Formula & System & Theory & Remark & ν_anh (Morse estimate) [cm-1] \\
\hline
SiO2 (amorphous, surface OH: 4.1 nm⁻²) & band of the O-H stretch of hydrogen-bonded OH bonded to Si (the higher in wavenumber of 2 such; one mode per cell) at the reacting site before the step O-SiHCl2* + H2O → O-SiHCl(OH)* + HCl (earlier: SiHCl3 binds at O-H and loses Cl as HCl), 1.5 nm² cell & r2SCAN+rVV10 & such values missed their lab check in r2SCAN+rVV10; one small patch, and a learned potential made the glass; rough for a hydrogen-bonded group & 3332 \\